Calculated properties

Compound  Space group  Case  Theory  Result
Pt₂GaSi₂ (platinum gallium silicide)  P6₃/mmc, No. 194  (101̄0) face  RPBE  adsorption energy of H by RPBE -0.33 eV
Zn5TeSe4  I-4m2  -  r2SCAN meta-GGA  density 5.37 g/cm³; energy above competing phases 15 meV/atom; cohesive energy 2.75 eV/atom